Formula  Space group  Method  Result
tetragonal ZnPdTi$_{2}$  I4/mmm  DFT-r2SCAN  mean Bader charge (Ti) 1.10 e; mean Bader charge (Pd) -1.54 e; mean Bader charge (Zn) -0.66 e
tetragonal BiSn$_{3}$Pt$_{4}$Ca$_{2}$  P$\bar{4}$m2  DFT-r2SCAN  mean Bader charge (Ca) 1.49 e; mean Bader charge (Pt) -1.24 e; mean Bader charge (Sn) 0.55 e; mean Bader charge (Bi) 0.35 e
orthorhombic VNiTe$_{2}$  Pmna  r²SCAN+rVV10  mean Bader charge (Ni) -0.26 e; mean Bader charge (V) 1.09 e; mean Bader charge (Te) -0.42 e
C22H20CdN6O10  P-1  r²SCAN+rVV10  mean Bader charge (Cd) 1.37 e; mean Bader charge (C) 0.59 e; mean Bader charge (O) -1.25 e; mean Bader charge (N) -1.33 e; mean Bader charge (H) 0.31 e
monoclinic AmPdSr$_{2}$O$_{6}$  P2$_{1}$/c  DFT-r2SCAN  mean Bader charge (Sr) 1.62 e; mean Bader charge (Pd) 1.47 e; mean Bader charge (Am) 2.27 e; mean Bader charge (O) -1.17 e
monoclinic stannic pyrophosphate (SnP$_{2}$O$_{7}$)  P2$_{1}$/c  DFT-r2SCAN  mean Bader charge (Sn) 2.81 e; mean Bader charge (P) 3.92 e; mean Bader charge (O) -1.52 e
tetragonal ordered Rb$_{0.5}$K$_{1.5}$Te  P$\bar{4}$m2  r²SCAN+rVV10  mean Bader charge (Rb) 0.75 e; mean Bader charge (K) 0.78 e; mean Bader charge (Te) -1.54 e
triclinic Tl$_{4}$GeSiSe$_{6}$  P1  r²SCAN+rVV10  mean Bader charge (Tl) 0.57 e; mean Bader charge (Ge) 1.00 e; mean Bader charge (Si) 2.21 e; mean Bader charge (Se) -0.92 e
triclinic RhCuCl$_{4}$  P$\bar{1}$  r²SCAN+rVV10  mean Bader charge (Cu) 0.74 e; mean Bader charge (Rh) 0.97 e; mean Bader charge (Cl) -0.43 e
monoclinic Sc$_{7}$Ba$_{7}$F$_{34}$  C2/m  DFT-r2SCAN  mean Bader charge (Ba) 1.76 e; mean Bader charge (Sc) 2.17 e; mean Bader charge (F) -0.81 e
trigonal FrSbP$_{2}$O$_{8}$  P$\bar{3}$  DFT-r2SCAN  mean Bader charge (Fr) 0.94 e; mean Bader charge (Sb) 3.27 e; mean Bader charge (P) 3.88 e; mean Bader charge (O) -1.50 e
orthorhombic C$_{9}$H$_{11}$ClCuN$_{6}$  Pmn2$_{1}$  r²SCAN+rVV10  mean Bader charge (Cu) 1.13 e; mean Bader charge (C) 0.61 e; mean Bader charge (N) -1.32 e; mean Bader charge (H) 0.18 e; mean Bader charge (Cl) -0.76 e
orthorhombic CsMgN$_{2}$H$_{3}$  Pnma  DFT-r2SCAN  mean Bader charge (Cs) 0.80 e; mean Bader charge (Mg) 1.69 e; mean Bader charge (N) -1.64 e; mean Bader charge (H) 0.27 e
monoclinic Sn$_{2}$RhSr$_{2}$  C2/m  DFT-r2SCAN  mean Bader charge (Sr) 1.34 e; mean Bader charge (Rh) -1.19 e; mean Bader charge (Sn) -0.75 e
hexagonal GaNi$_{7}$  P$\bar{6}$m2  DFT-r2SCAN  mean Bader charge (Ni) -0.06 e; mean Bader charge (Ga) 0.42 e
tetragonal Rh$_{3}$V$_{2}$Nb  P4/mmm  DFT-r2SCAN  mean Bader charge (Nb) 0.96 e; mean Bader charge (V) 1.12 e; mean Bader charge (Rh) -1.07 e